Calculated properties

compound	space group	method	remark	result
Cl₆LaRb₃	R3̄, no. 148	r²SCAN	doubtful	harmonic average of the effective mass of holes over crystal directions 5.251 m_0
Rb2LiTlI4	P2/m	r²SCAN+rVV10+SOC	-	harmonic average of the effective mass of holes over crystal directions 0.936 m_0
ordered Na₀.₈Li₀.₂I	R3̄m, no. 166	EV93	-	harmonic average of the effective mass of holes over crystal directions 1.009 m_0
ordered Mg₀.₇₅Cd₀.₂₅As₂	C222, no. 21	optB88-vdW	-	harmonic average of the effective mass of holes over crystal directions 0.279 m_0
F₆SbTl	R3̄, no. 148	MS-B86bl	-	harmonic average of the effective mass of holes over crystal directions 2.797 m_0
Al₂CNOSc	R3̄m, no. 166	r²SCAN	-	harmonic average of the effective mass of holes over crystal directions 0.431 m_0
Ba₃Ga₂O₉W	P3̄m1, no. 164	r²SCAN	doubtful	harmonic average of the effective mass of holes over crystal directions 1.286 m_0
SrP4	P21/c	r²SCAN	-	harmonic average of the effective mass of holes over crystal directions 0.455 m_0
AsB₄P₂Sb	Pmm2, no. 25	GGA-PBEsol	-	harmonic average of the effective mass of holes over crystal directions 0.264 m_0; polycrystalline shear modulus in the Voigt-Reuss-Hill approximation 126.2 GPa; VRH-averaged elastic modulus E 292.4 GPa; Poisson's ratio (Hill) 0.158; HV (empirical estimate) 19.06 GPa
ordered Mg₀.₂Cd₀.₈Te	I4̄, no. 82	GGA-PBEsol	-	harmonic average of the effective mass of holes over crystal directions 0.200 m_0
Ge2TeS2	Cc	N12	-	harmonic average of the effective mass of holes over crystal directions 1.163 m_0
ClInS₂Sr	C2/m, no. 12	r²SCAN+SOC	-	harmonic average of the effective mass of holes over crystal directions 1.008 m_0